Calculated properties

| Formula | Space group | Functional | Result |
|---|---|---|---|
| Mg3Ir2CuIn3 | No. 189 | r²SCAN | nearest neighbours (Cu–In) 2.69 Å; nearest neighbours (Ir–In) 2.75 Å; nearest neighbours (Mg–Ir) 2.84 Å |
| Pt4Zn7Ga | No. 2 | r²SCAN | nearest neighbours (Pt–Ga) 2.44 Å; nearest neighbours (Zn–Ga) 2.47 Å; nearest neighbours (Pt–Zn) 2.50 Å; nearest neighbours (Zn–Zn) 2.53 Å |
| Na2HgNiF7 | No. 74 | r2SCAN+U | nearest neighbours (Ni–F) 1.81 Å; nearest neighbours (Hg–F) 2.05 Å; nearest neighbours (Na–F) 2.23 Å |
| Ga2SbTe4 | No. 126 | r2SCAN+rVV10 | nearest neighbours (Ga–Te) 2.63 Å; nearest neighbours (Sb–Sb) 3.06 Å |
| Co(PF6)2 | No. 2 | r2SCAN+U+rVV10 | nearest neighbours (P–F) 1.55 Å; nearest neighbours (Co–F) 2.05 Å |
| Rb2SnBrCl5 | No. 107 | r2SCAN+rVV10 | nearest neighbours (Sn–Cl) 2.44 Å; nearest neighbours (Sn–Br) 2.59 Å; nearest neighbours (Rb–Br) 3.58 Å |
| Y2FeRh4B4 | No. 69 | r²SCAN | nearest neighbours (Fe–B) 2.01 Å; nearest neighbours (Rh–B) 2.14 Å; nearest neighbours (Y–B) 2.95 Å |
| Zr4FeNiAs2 | No. 6 | r²SCAN | nearest neighbours (Ni–As) 2.41 Å; nearest neighbours (Fe–As) 2.48 Å; nearest neighbours (Zr–Fe) 2.67 Å; nearest neighbours (Zr–Ni) 2.69 Å |
| GeNb2O6 | No. 160 | r²SCAN | nearest neighbours (Nb–O) 1.82 Å; nearest neighbours (Ge–O) 2.00 Å |
| Sc3TiRu4 | P4/mmm | r²SCAN | nearest neighbours (Ti–Ru) 2.67 Å; nearest neighbours (Sc–Ru) 2.74 Å |
| MnAuZn6 | No. 123 | r²SCAN | nearest neighbours (Mn–Zn) 2.67 Å; nearest neighbours (Zn–Zn) 2.67 Å; nearest neighbours (Au–Zn) 2.73 Å |
| C14H13N5O5 | No. 2 | r2SCAN+rVV10 | nearest neighbours (C–C) 1.37 Å |
| C11H10CdN2O5 | No. 2 | r2SCAN+rVV10 | nearest neighbours (H–O) 0.98 Å; nearest neighbours (N–H) 1.03 Å; nearest neighbours (H–C) 1.07 Å; nearest neighbours (C–O) 1.26 Å; nearest neighbours (N–C) 1.32 Å; nearest neighbours (C–C) 1.37 Å |
| Y6PtTe3S2 | No. 12 | r2SCAN+rVV10 | nearest neighbours (Y–Pt) 2.76 Å; nearest neighbours (Y–S) 2.84 Å; nearest neighbours (Y–Te) 3.09 Å |
| Cu3MgFe4O12 | No. 204 | r2SCAN+U | nearest neighbours (Cu–O) 1.85 Å; nearest neighbours (Fe–O) 1.97 Å; nearest neighbours (Mg–O) 2.58 Å |
| C14 ZrAl2 | No. 194 | r²SCAN | nearest neighbours (Al–Al) 2.58 Å; nearest neighbours (Zr–Al) 3.10 Å |